| Crystal | Symmetry | Case | Method | Remark | Substitution energy [eV] |
|---|---|---|---|---|---|
| w-BN | - | point defect Si_N, under -0.75% of biaxial strain in the (0001) plane, 1 in 18 | GGA-PBEsol | - | 11.8 |
| SnGe₂SeTe₂ | P3m1 | point defect Ga_Ge (3-fold site), 1 in 8 | optB88-vdW | - | 0.0 |
| ordered Cd₀.₅Zn₀.₅Te | P3m1 | point defect In_Cd (site 1 of 2), 1 in 8 | GGA-PBEsol | - | 0.9 |
| GeSi5 | I-4m2 | P substituting for Si (site 1 of 3), 1 in 25 | LDA | doubtful: it includes the strain energy of another functional's geometry | 0.2 |
| TaNb3N4 | Cm | C substituting for N (next to 6 Nb), 1 in 12 | GGA-PBEsol | - | 2.0 |
| Si₆Ge₃CSn₂ | P1 | point defect As_Ge (next to 1 Ge, 1 Si and 2 Sn), 1 in 12 | r²SCAN | doubtful: it includes the strain energy of another functional's geometry | -0.2 |
| Ga₂OSTe | Imm2 | point defect As_Te (site 2 of 2), 1 in 6 | GGA-PBEsol | - | 1.3 |
| ScInAl2S6 | R3 | Hg substituting for Al (site 1 of 2), 1 in 8 | r²SCAN | - | 4.0 |